When interstitial iridium in wurtzite GaN (P6₃mc, No. 186) (net charge 0, electron spin 1/2, roughly Cs local symmetry) is calculated with r²SCAN on HSE06 geometries, the total spin-up minus spin-down population of the Ga atoms is 0.03 electrons, the total spin-up minus spin-down population of the Ir atoms is 0.47 electrons and the total spin-up minus spin-down population of the N atoms is 0.50 electrons.
When a pair made of a phosphorus vacancy defect and a zinc atom occupying a gallium lattice site in zinc-blende GaP (+1 charge state, S = 1/2, near-C3v symmetry) is calculated with DD-PBE0 on HSE06 geometries (remark: this charge is never the stable one), the total spin-up minus spin-down population of the Ga atoms is 0.71 electrons, the total spin-up minus spin-down population of the P atoms is 0.24 electrons and the total spin-up minus spin-down population of the Zn atoms is 0.05 electrons.
We ran HSE06 hybrid DFT on a palladium atom occupying a gallium lattice site in beta-Ga₂O₃ (0 charge state, spin-1/2, at the Ga site with 6 O neighbors at an average distance of 2.00 Å, near-C1 symmetry) and found that its total spin-up minus spin-down population of the Ga atoms is 0.01 electrons, its total spin-up minus spin-down population of the O atoms is 0.36 electrons and its total spin-up minus spin-down population of the Pd atoms is 0.63 electrons.